HSE06-D3(BJ)//r2SCAN+rVV10 gives the ligand transfer F* + Si(CH3)3(NMe2) → NMe2* + SiF(CH3)3, which hands NMe2 to a top Si atom (originally bonded to 3 O and 1 F) on amorphous SiO2 with 4.1 F per nm² (1.45 nm² cell) (remark: r2SCAN+rVV10 missed its lab check on barriers; a higher saddle may lie on the way; one patch of a glass that a learned potential made; the surface is metastable, as it has a lower form) a reaction barrier with respect to the adsorbed reactant of 1.24 eV, an E_TS relative to the separated reactants of 0.62 eV, an E_a,rev (from the adsorbed products) of 1.18 eV and a highest overall barrier between any state and a later state, with the desorption step counted of 1.24 eV.
RPBE//r2SCAN+rVV10 gives the etch step Cl2(g) → Cl (on a further Ge) + Cl (on the site's neighbour Ge), with the surface's Ge-Ge and Ge-Ge parted, and Ge-H formed (the first reaction of Cl2 near the Ge-Ge back bond of (*Ge)3GeH) on H-terminated Ge(111) (one H per surface Ge atom) (A_cell = 1.25 nm²) (remark: r2SCAN+rVV10 missed its lab check on barriers; a lower path may exist; another bond may react more easily) a reaction barrier measured from the adsorbed initial state of 0.51 eV, an E_TS (relative to separated reactants) of 0.63 eV, a back-reaction barrier of 1.22 eV and an overall energy barrier (largest rise from any state to a later one) of 0.63 eV.
HSE06-D3(BJ)//r2SCAN+rVV10 with a ωB97M-V cluster correction predicts that the etch step (*N)2(*NH)SiH + HCl(g) → (*N)2(*NH)SiCl + H2(g) (HCl replacing H) on β-Si3N4(0001) with 6.0 Si-H and 6.0 NH per nm² (A_cell = 1.50 nm²) (remark: r2SCAN+rVV10 missed its lab check on barriers) has a reaction barrier measured from the adsorbed initial state of 1.57 eV, an E_TS (relative to separated reactants) of 1.29 eV and a reverse barrier height measured from the adsorbed product state of 2.34 eV.